DFT results

compound; method; remark; Schottky barrier height for electrons [eV]; Schottky barrier height for holes [eV]
Au (100)/GeS (100) Schottky contact, fit 2; r2SCAN+rVV10 with HSE06 band edges; this method failed a lab check: a barrier's change between two metals on one substrate; 0.835; 0.853
Au (111)/ThO₂ (111) Schottky contact; r2SCAN+rVV10 with HSE06 band edges; this method failed a lab check: a barrier's change between two metals on one substrate; 3.17; 2.86
Pnma Co2Si(100) on I-42d CaGeN2(100); r2SCAN+rVV10 with HSE06 band edges; this method failed a lab check: a barrier's change between two metals on one substrate; 2.33; 1.68
Re (0001)/cubic HfO₂ (111) Schottky contact; r2SCAN+rVV10 with HSE06 band edges; this method failed a lab check: a barrier's change between two metals on one substrate; 1.79; 3.64
Ni₂Si (101)/CuInSe₂ (110) Schottky contact; r2SCAN+rVV10 with HSE06 band edges; this method failed a lab check: a barrier's change between two metals on one substrate; -0.230; 0.971
In (001)/Ag₂SiS₃ (001) Schottky contact; r2SCAN+rVV10 with HSE06 band edges; this method failed a lab check: a barrier's change between two metals on one substrate; 1.10; 1.41
Mo (110)/PdF₄ (010) Schottky contact; r2SCAN+rVV10 with HSE06 band edges; this method failed a lab check: a barrier's change between two metals on one substrate; 0.989; 1.97
YZn (110)/rhombohedral InSe (0001) Schottky contact; r2SCAN+rVV10 with HSE06 band edges; this method failed a lab check: a barrier's change between two metals on one substrate; 0.818; 0.306
InP (001)/Pb interface; r2SCAN with HSE06 band edges; "this method failed a lab check: a barrier's change between two contacts on one III–V crystal; this method failed a lab check: a barrier's change between two nitrides or other such compounds on Si or Ge"; 0.589; 0.747
Ag (111)/Bi₄O₇ (110) Schottky contact; r2SCAN+rVV10 with HSE06 band edges; this method failed a lab check: a barrier's change between two metals on one substrate; 0.618; 1.47
Ta (100)/Cu₂HgSiSe₄ (010) Schottky contact; r2SCAN+rVV10 with HSE06 band edges; this method failed a lab check: a barrier's change between two metals on one substrate; 0.268; 0.772
TaB₂ (101̄2)/KZnF₃ (100) Schottky contact; r2SCAN+rVV10 with HSE06 band edges; this method failed a lab check: a barrier's change between two metals on one substrate; 2.89; 3.49